GdS2 (P21/c) by r2SCAN => electron effective mass 0.42 electron masses
SrMg2O3 (Immm) by r2SCAN => electron effective mass 0.44 electron masses
C16H13NO2S (Cc) by r²SCAN+rVV10 => electron effective mass 3.60 electron masses
FeTaO4 (P2/c) by r²SCAN+U => electron effective mass 17.00 electron masses
CeNbO4 (C2/c) by r²SCAN+U => electron effective mass 2.10 electron masses
CsSnVBr6 (P312) by r²SCAN+U+rVV10 => electron effective mass 40.00 electron masses
KY(SO4)2 (R-3) by r2SCAN => electron effective mass 6.90 electron masses
NaLiCdF4 (Imma) by r2SCAN => electron effective mass 0.64 electron masses
CdGeAsP (I212121) by r2SCAN => electron effective mass 0.07 electron masses
RbKVCl6 (C2) by r²SCAN+U+rVV10 => electron effective mass 9.00 electron masses
C35H27N3O2 (C2) by r²SCAN+rVV10 => electron effective mass 11.00 electron masses
Pb8O5(PO4)2 (C2/m) by r²SCAN+rVV10 => electron effective mass 0.37 electron masses
PuICl2 (Cmcm) by r²SCAN+rVV10 => electron effective mass 7.40 electron masses
CsTm5Te8 (C2/m) by r²SCAN+rVV10 => electron effective mass 0.43 electron masses
Rb3Ca2Br2Cl5 (I4/mmm) by r²SCAN+rVV10 => electron effective mass 0.43 electron masses
RbLiNpS3 (Cmcm) by r²SCAN+rVV10 => electron effective mass 10.00 electron masses